Calculated properties

Compound & Method & Remark & Static relative permittivity \\
\hline
amorphous Ge$_{31}$Se$_{37}$Te$_{32}$ & r²SCAN & a learned potential made the glass & 16.0 \\
amorphous La27Hf26Zr24Y23 oxide & r²SCAN & a learned potential made the glass & 23.6 \\
amorphous As$_{26}$Ge$_{39}$Se$_{35}$ & r²SCAN & a learned potential made the glass & 16.3 \\
amorphous Hf$_{0.54}$La$_{0.26}$Zr$_{0.2}$O$_{x}$N$_{y}$ (N/(N+O) = 0.41) & r²SCAN & a learned potential made the glass & 25.5 \\
amorphous Zn53In22Ga16Sn9 oxide & r²SCAN & a learned potential made the glass & 12.8 \\
amorphous Si$_{0.42}$Al$_{0.23}$Ba$_{0.23}$Sr$_{0.12}$O$_{x}$N$_{y}$ (N/(N+O) = 0.44) & r²SCAN & a learned potential made the glass & 11.3 \\
amorphous Zr80Mg12Sr8 oxynitride with 17% N & r²SCAN & a learned potential made the glass & 21.9 \\
amorphous Ge$_{34}$Se$_{66}$ & r²SCAN & a learned potential made the glass & 8.95 \\
amorphous Sn$_{0.46}$Si$_{0.21}$In$_{0.18}$Zn$_{0.15}$O$_{1.76}$ & r²SCAN & a learned potential made the glass & 12.3 \\
amorphous Si83Na12Ti5 oxide & r²SCAN & a learned potential made the glass & 4.49 \\
amorphous Ge$_{14}$S$_{63}$Se$_{23}$ & r²SCAN & a learned potential made the glass & 5.68 \\
amorphous Hf$_{0.45}$Zr$_{0.37}$Sc$_{0.18}$O$_{1.91}$ & r²SCAN & a learned potential made the glass & 24.0 \\